DFT results

compound & system & method & remark & ⁷¹Ga quadrupolar coupling constant C_Q [MHz] \\
\hline
amorphous InGaZnO₄ cooled from the melt at 270 K/ps & Ga atom (bonded to 4 O; 3.50 Å from the defect) at an O vacancy (charge +2; the missing O was bonded to 3 In; nearest metals In at 2.3 Å, In at 2.5 Å, In at 2.7 Å, In at 3.2 Å and Ga at 3.5 Å) & LAK on r²SCAN geometries & such values missed their lab check; a learned potential made the glass & 19.8 \\